Formula	Space group	Theory	Result
Bi1 Fe2 La1 O6	P4/mmm	PET-OMat-S (machine-learned potential)	volume per atom 12.3 A^3/atom
Be3 Co1 O4	I-42m	DFT-PBE	bulk modulus B_0 186 GPa